Computed values

| Crystal | Symmetry | Theory | E_f [eV/atom] |
|---|---|---|---|
| AgCuI2 | P-4m2 | r2SCAN meta-GGA | -0.24 |
| ZrAgSn | P63mc | r2SCAN meta-GGA | -0.30 |